We ran HSE06 on r2SCAN geometries on an O atom (neighbours Ga at 1.88 Å (which has 4 O), Zn at 1.99 Å (4 O), Zn at 2.11 Å (4 O), In at 2.26 Å (5 O); 1.75 Å from the defect) at an O vacancy (charge +2; the missing O was bonded to 1 In and 2 Zn; nearest metals In at 2.2 Å, Zn at 2.4 Å, Zn at 2.5 Å, Ga at 2.7 Å and Ga at 2.8 Å) in amorphous InGaZnO$_4$ (a-InGaZnO$_4$) (remark: such values missed their lab check; a learned potential made the glass) and found that its quadrupole coupling C_Q of ¹⁷O is -2.68 MHz and its field-gradient asymmetry η is 0.57.